DFT results

interstitial H defect in the near-interface region of model 2 of the SiO2/Si(001) stack, 0.4 Å into Si from interface 2, 2 Si bonds at q = +1, 1 Si bonds at q = -1 by HISS (remark: one site in one model; its depth differs with its charge; the same calculation in HSE06 missed its lab check) -> effective correlation energy U (charge 0) -0.03 eV
Mo [Im-3m], free-standing 0.45 nm thick (110) film, 2 atomic layers, 300 K, current along [1-1-1] by PBEsol + non-self-consistent spin-orbit coupling on rescaled r²SCAN geometries (remark: not checked against measurements) -> ballistic conductance per width (Fermi level shifted by -0.2 eV) 9.97 G₀/nm, ballistic conductance per width (Fermi level shifted by -0.1 eV) 10.4 G₀/nm, ballistic conductance per width (Fermi level shifted by +0.1 eV) 10.7 G₀/nm, ballistic conductance per width (Fermi level shifted by +0.2 eV) 11.0 G₀/nm
V_O at the 180° (010) domain wall in orthorhombic Pca2_1 Hf0.5Zr0.5O2, tetragonal mode preserved across the wall, polar layers in registry, layered cation order along c, q = +2, defect at (0.25, 0.25, 0.25) in the nonpolar parent cell, 4-fold coordinated O site, one defect per 53 Å² of wall, wall motion with O remaining in its cation tetrahedron by r²SCAN+rVV10 (remark: not checked against measurements; the wall slides freely from some places; uncorrected for its images' field, which can attract the wall) -> highest overall climb for the wall to pass the defect (easier direction) 0.914 eV, highest overall climb for the wall to pass the defect (harder direction) 0.985 eV
α-Ti [P63/mmc], Zr migration by the vacancy mechanism, path: the lowest for long-range travel, on Ti's site, paired with a vacancy of Ti by GGA-PBEsol (remark: a rival form or path lies close; this method missed its lab check) -> lowest principal value of the saddle's elastic dipole less the ground state's orientation average (positive if it expands the crystal) -3.7 eV, middle principal value of the saddle's elastic dipole less the ground state's orientation average (positive if it expands the crystal) -3.0 eV, highest principal value of the saddle's elastic dipole less the ground state's orientation average (positive if it expands the crystal) 4.7 eV
reaction IrCp(CO)2(g) + 5/4 NH3(g) → Ir(s) + 3/4 CpH(g) + 5/4 HCN(g) + 2 CO(g) + 3/2 H2(g) by CCSD(T) with measured sublimation enthalpies -> reaction enthalpy at 298 K 2.90 eV
bare TiN(100), reaction Ru(EtCp)2 → C14H17Ru* + H* (by C-H scission, on the surface's metal atoms; Ru(EtCp)2 = bis(ethylcyclopentadienyl)ruthenium) at a full inhibitor layer of isopropanol (bound by iPrOH → C3H7O* + ½ H2; 5.0 per nm²), less one molecule per cell,, 1.78 nm² cell, gas at 10 Pa by transition-state theory on rev-vdW-DF2//r²SCAN+rVV10 (remark: not checked against measurements; assumes that the H is carried off; with estimated vibrations) -> log10 of the net rate per site in s⁻¹, ignoring competing reactions (150 °C) -18.9, log10 of the net rate per site in s⁻¹, ignoring competing reactions (250 °C) -15.5, log10 of the net rate per site in s⁻¹, ignoring competing reactions (350 °C) -13.1
AlClI2* dissociation to AlI2* + Cl* on the CoAl(110) surface exposing both Al and Co by optB88-vdW//rev-vdW-DF2 (remark: the same calculation in rev-vdW-DF2 missed its lab check; an adsorbate has partly split) -> activation barrier from the adsorbed reactant 0.95 eV
hafnium oxide (HfO2) [Pca21, orthorhombic], interstitial O (O_i), charge -1, spin 1/2, about C1 symmetry, nucleus: Hf with 8 O at 2.06 to 2.49 Å, 2.1 Å from the atom with the most spin by r²SCAN on HSE06 geometries (remark: this charge is never the stable one; the electron may be partly the host's own; the isotropic part lacks core polarization) -> isotropic ¹⁷⁷Hf hyperfine coupling a -24.0 MHz, axial ¹⁷⁷Hf hyperfine coupling b (A∥ = a + 2b) 0.91 MHz
Mg4Rh7As6 [Im-3m], r2SCAN structure by HSE06 + Boltzmann transport with a constant relaxation time (remark: the same calculation in r2SCAN missed its lab check on Hall coefficients for a constant mean free path) -> ordinary weak-field Hall coefficient at 295 K (negative if electron-like) 11.8 ×10⁻¹⁰ m³/C
a-In–Ga–Zn–O with cation ratio In:Ga:Zn = 2:2:1, Ga atom (bonded to 5 O at 1.83 to 2.00 Å), undefected host, quenched structure no. 3 by r²SCAN with semicore states (remark: such values missed their lab check; a learned potential made the glass) -> quadrupole coupling C_Q of ⁷¹Ga -9.1 MHz
dehydrated amorphous SiO2 with 1.4 free OH groups per nm² and strained, exposed Si atoms, reaction SiHCl3 → SiHCl2* + Cl* (opening one of the surface's Si-O bonds), at a gas pressure of 10 Pa, in a 1.45 nm² simulation cell by transition-state theory on ωB97M-V//r²SCAN+rVV10 (remark: r2SCAN+rVV10 missed its lab check on sticking probabilities; one patch of a glass that a learned potential made; the product can fall back, so it assumes a further step that takes 1 s; the slab has a lower form) -> log10 of the net rate per site in s⁻¹, ignoring competing reactions (150 °C) 1.5, log10 of the net rate per site in s⁻¹, ignoring competing reactions (250 °C) 0.1, log10 of the net rate per site in s⁻¹, ignoring competing reactions (350 °C) -1.9, log10 of the net rate per site in s⁻¹, ignoring competing reactions (450 °C) -3.4
monoclinic ZrO2 [P21/c], Mn migration by the interstitial mechanism, path: the lowest for long-range travel along one line, charge +3 by GGA-PBEsol (remark: a rival form or path lies close; the supercell may bias an open shell's anisotropy; not checked against measurements) -> slope of the migration barrier with tensile biaxial strain in the (001) plane -12 meV/%, slope of the migration barrier with tensile strain under uniaxial stress along [100] 50 meV/%
AlH(CH3)I on Al-terminated θ-CuAl2(001) by optB88-vdW//rev-vdW-DF2 (remark: the same calculation in rev-vdW-DF2 missed its lab check on binding energies) -> harmonic free energy of adsorption at 10 Pa (200 °C) -0.55 eV, harmonic free energy of adsorption at 10 Pa (300 °C) -0.28 eV, harmonic free energy of adsorption at 10 Pa (400 °C) -0.01 eV
H2O(ad) → OH(ad) + H(ad) on EtCp/Ru(0001) (EtCp precoverage 1.9 × 10¹⁴ cm⁻²), in-plane cell area 1.59 nm² by harmonic transition-state theory on rev-vdW-DF2 (remark: this method missed its lab check on clean surfaces' barriers) -> log10 of the forward rate constant in s⁻¹ (200 °C) 8.0, log10 of the forward rate constant in s⁻¹ (300 °C) 8.8, log10 of the forward rate constant in s⁻¹ (400 °C) 9.4, log10 of the backward rate constant in s⁻¹ (300 °C, per site at unit coverages) 3.9
the reaction CH2C(CH2)N* → CH2CN* + CH2* on Ni/Si-terminated NiSi(111) by rev-vdW-DF2 (remark: not checked against measurements; the surface itself rearranges) -> reaction energy (each species adsorbed separately) 0.29 eV
sapphire (alumina), As on the O site (As_O), -1 charge state, 1 × 10²⁰ defects per cm³, excluding scattering by free carriers, isotropic average by r²SCAN + T-matrix and Boltzmann transport (remark: this method missed its lab check on dopants that give free carriers; the defect's scattering is probably a little low) -> reduction of the lattice thermal conductivity at 300 K 36 %, added thermal resistivity at 300 K 15 m K/kW